Formula, System, Theory, Remark, Result
clean (100) facet of the cubic polymorph of TaN (distorted structure), "surface Ta atom (bonded to 5 N, and to In of the adsorbate; 0.7 Å below the adsorbate-free surface's top heavy atom) beside reacted InCl3 (split into Cl2In (on Ta) and Cl (on Ta)), 0.65 nm⁻² coverage", PBEsol ΔSCF on r2SCAN+rVV10 geometries, "its lab check passed, but had no case like this; the thin slab distorts; the surface is metastable, as it has a lower form; the slab is probably too thin, so it may be 0.4 eV off; other products may be lower", core-level Ta 4f7/2 binding-energy shift (relative to the substrate's own line) -0.24 eV
amorphous Ta₂O₅ with a surface OH density of 4.7 nm⁻², "surface Ta atom (bonded to 5 O, and to O of the adsorbate; 1.9 Å below the adsorbate-free surface's top heavy atom) beside reacted acetic acid (split into C2H3O2 (on Ta) and H (on O)), 0.79 nm⁻² coverage", r2SCAN ΔSCF on r2SCAN+rVV10 geometries, "its lab check passed, but had no case like this; one small patch, and a learned potential made the glass; the surface is metastable, as it has a lower form; other products may be lower; less sure for a transition metal in a compound", core-level Ta 4f7/2 binding-energy shift (relative to the substrate's own line) 0.10 eV; initial-state part of the Ta 4f7/2 shift (relative to the substrate's own line) -0.05 eV; final-state (screening) part of the Ta 4f7/2 shift (relative to the substrate's own line) 0.15 eV